Computed values

[r²SCAN with a full core hole] amorphous InGaZnO4 (cooled at 3 K/ps), O atom (neighbours Ga at 1.83 Å (which has 4 O), Zn at 1.98 Å (4 O), Zn at 2.04 Å (5 O), In at 2.63 Å (6 O)), defect-free, quenched sample 8, 1 eV broadening, energy scale calibrated to ZnO's measured peak (remark: such values missed their lab check; a learned potential made the glass): O K-edge absorption onset at a cross section of 0.25 Mb = 532.07 eV, spectral centroid E_c of the oxygen K-edge absorption in the range 528 to 548 eV = 538.52 eV, oxygen K-edge absorption peak energy (1st of 2 peaks) = 534.6 eV, O K-edge XAS peak position (peak 2 of 2) = 538.1 eV